First-principles data

## (001) facet of monoclinic-phase HfO2, fluorinated to 7.6 bridging F per nm², surface Hf atom (bonded to 4 O and 2 F, and to Cl of the adsorbate; 1.1 Å below the adsorbate-free surface's top heavy atom) beside intact adsorbed ZrCl4, at a coverage of 0.95/nm²
r2SCAN ΔSCF on r2SCAN+rVV10 geometries results
remark: its lab check passed, but had no case like this; one of several forms of this termination; the surface is metastable, as it has a lower form; less sure for a transition metal in a compound
XPS chemical shift of Hf 4f7/2 from the substrate component: 0.45 eV
Hf 4f7/2 initial-state shift vs. the substrate line: 0.30 eV
final-state term of ΔEB(Hf 4f7/2) relative to the substrate peak: 0.15 eV